rhombohedral Mg$_{3}$CdZn$_{3}$O$_{7}$ [R3m], +1.2% (0001) biaxial strain; DFT-PBEsol; theoretical E$_{g}$: 0.62 eV
Ba2Pt4Sn3Bi [P-4m2]; HISS; theoretical E$_{g}$: 0.00 eV
hexagonal MgCdZnSe$_{3}$ [P6$_{3}$mc], P = 3 GPa; DFT-HSE06; theoretical E$_{g}$: 2.27 eV
Be8CoIrAl2 [P-4m2], +0.5% uniaxial strain along [100]; DFT-HSE06 (remark: doubtful: the k-points may have missed a band edge, or a crossing of bands); theoretical E$_{g}$: 0.71 eV
orthorhombic Mn$_{3}$Co$_{2}$PtNi$_{2}$ [Fmmm]; DFT-HSE06 (remark: doubtful: the cell isn't fully relaxed); theoretical E$_{g}$: 0.00 eV
rhombohedral CdHgS$_{2}$ [R3m]; ωB97X; theoretical E$_{g}$: 5.43 eV
orthorhombic ZnSiO$_{3}$ (zinc metasilicate) [Amm2], using the ZnGeO$_{3}$ cell parameters; evGW@r²SCAN; theoretical E$_{g}$: 6.34 eV
Sr2YO3 [P-3m1], P-3m1 order with 17% unlike pairs; DFT-HSE06; theoretical E$_{g}$: 0.00 eV
orthorhombic Ta$_{3}$Mo$_{5}$ [Imm2]; DFT-HSE06; theoretical E$_{g}$: 0.00 eV
tetragonal V$_{2}$CrMn [P4/mmm]; HISS; theoretical E$_{g}$: 0.00 eV
rhombohedral Ca$_{6}$W$_{2}$N$_{6}$O [R$\bar{3}$], P = 3 GPa; DD-r²SCANH; theoretical E$_{g}$: 2.43 eV
rhombohedral In$_{3}$GaAl$_{3}$Sb$_{7}$ [R3m]; DFT-PBEsol; theoretical E$_{g}$: 0.00 eV
rhombohedral Cu$_{5}$Ge [R32], uniaxially strained by +0.75% along [11$\bar{2}$0]; DFT-HSE06; theoretical E$_{g}$: 0.00 eV
Pb3Sb2O8 [C2/m], -1.5% biaxial strain in the (001) plane; DFT-HSE06; theoretical E$_{g}$: 3.07 eV
AlGa2N2P [P3m1]; DFT-r2SCAN; theoretical E$_{g}$: 0.00 eV
NiWO4 [P2/c], +4.5% uniaxial strain along [010]; DFT-r2SCAN; theoretical E$_{g}$: 1.76 eV [lab value: unstrained NiWO4 (wolframite, P2/c): band gap = 2.97 eV]
monoclinic CaSnCl$_{4}$ [C2/m]; DFT-HSE06; theoretical E$_{g}$: 3.85 eV
monoclinic SnSe$_{2}$ (tin diselenide) [P2$_{1}$/c]; PBE0; theoretical E$_{g}$: 3.11 eV [lab value: SnSe2 (P-3m1): band gap = 1.03 eV (n-type)]
orthorhombic LaLuSe$_{3}$ [Pnma]; r²SCAN+D4; theoretical E$_{g}$: 2.25 eV
triclinic V$_{2}$AgO$_{6}$ [P$\bar{1}$]; DFT-HSE06; theoretical E$_{g}$: 1.82 eV
monoclinic C$_{4}$H$_{8}$N$_{2}$O$_{4}$ [C2/m], +3.6% shear deformation between [100] and [010]; DD-RSH-CAM; theoretical E$_{g}$: 7.12 eV
monoclinic Sc$_{8}$C$_{2}$N$_{2}$Se$_{3}$S [C2/m], (001) biaxial strain, ε$_{∥}$ = -4.5%, ε$_{⊥}$ = 0; MS0; theoretical E$_{g}$: 0.00 eV
Mo2VReS8 [Imm2], +2.4% biaxial strain parallel to (010), zero out-of-plane strain; optB88-vdW; theoretical E$_{g}$: 0.22 eV
CuAu-type silver indium sulfide; AM05; theoretical E$_{g}$: 0.39 eV [lab value: AgInS2 (phase not stated): band gap = 1.9 eV (300 K, thermal gap)]